[r²SCAN+rVV10] monoclinic C₄H₄O₄ (Pc): mean on site force constant (C) = 839 N/m, mean on site force constant (H) = 212 N/m, mean on site force constant (O) = 501 N/m
[r²SCAN+rVV10] monoclinic ZrSeS (P2₁/m): mean on site force constant (Zr) = 161 N/m, mean on site force constant (Se) = 116 N/m, mean on site force constant (S) = 125 N/m
[r²SCAN+U] orthorhombic BaMnF₄ (barium manganese fluoride) (Cmc2₁): mean on site force constant (Ba) = 102 N/m, mean on site force constant (Mn) = 175 N/m, mean on site force constant (F) = 76 N/m
[r²SCAN] tetragonal Cu₄HfS₄ (I4̄2m): mean on site force constant (Cu) = 56 N/m, mean on site force constant (Hf) = 342 N/m, mean on site force constant (S) = 148 N/m
[r²SCAN+U] α-MnMoO4-type CrVO4 (C2/m): mean on site force constant (Cr) = 334 N/m, mean on site force constant (V) = 755 N/m, mean on site force constant (O) = 263 N/m
[r²SCAN+rVV10] FeVSe2 (P-4m2): mean on site force constant (Fe) = 136 N/m, mean on site force constant (V) = 192 N/m, mean on site force constant (Se) = 136 N/m
[r²SCAN+rVV10] K2YbMgBi2 (P-4m2): mean on site force constant (K) = 21 N/m, mean on site force constant (Yb) = 88 N/m, mean on site force constant (Mg) = 48 N/m, mean on site force constant (Bi) = 68 N/m
[r²SCAN+rVV10] orthorhombic Sc₂Te₃ (scandium(III) telluride) (Fddd): mean on site force constant (Sc) = 95 N/m, mean on site force constant (Te) = 92 N/m